{"compound": "4H-SiC", "system": "-1% (0001) biaxial strain", "method": "WC", "mean electron effective mass [m_e]": 0.35, "expt.": "unstrained SiC (4H, P63mc): electron mass 0.36 m_e (300 K)"}
{"compound": "MgHgSe2", "space_group": "Pm", "method": "LDA", "mean electron effective mass [m_e]": 0.07}
{"compound": "Sr4IBr7", "space_group": "Cm, no. 8", "method": "PBEsol", "mean electron effective mass [m_e]": 0.33}
{"compound": "defect chalcopyrite HgGa2S4", "space_group": "I-4", "system": "+2% uniaxial strain along [001], other dimensions held", "method": "SCAN", "mean electron effective mass [m_e]": 0.21}